First-principles data

According to r2SCAN+D3(BJ), AsGeSe (C2/m, No. 12) (remark: doubtful) has an effective mass of electrons of 0.15 mₑ. According to r2SCAN, P4RuSn4 (P1, No. 1) has an effective mass of electrons of 0.25 mₑ.